First-principles data

The (10-10) surface of CaHgSn (P63mc) (4.2 Å film) was studied in r2SCAN+SOC (remark: doubtful: it includes the strain energy of another functional's geometry), where its γ_surf equals 0.8 J m⁻². A neutral Rh-on-Ni antisite in MgRh₄NiIn₂ (P4/mmm) (32-atom supercell) was studied in r²SCAN, where its electronic DOS in a window of about ±0.4 eV centered on the Fermi energy equals 0.540 states/eV per atom, its spin polarization near EF equals -34.08 %, its net spin magnetisation per cell equals 8.837 μ_B and its maximum site-projected spin moment equals 1.181 μ_B. A Pb atom occupying a Ge lattice site (site 1 of 2) in Pd₂Ge (P31m) (1/9 substitution) was studied in PBEsol, where its electronic DOS in a window of about ±0.4 eV centered on the Fermi energy equals 0.251 states/eV per atom. A P atom occupying a Se lattice site in MgZn₂SSe₂ (I-4m2) (1/10 substitution) was studied in v2-sregTM, where its net spin magnetisation per cell equals 1.001 μ_B and its maximum site-projected spin moment equals 0.289 μ_B.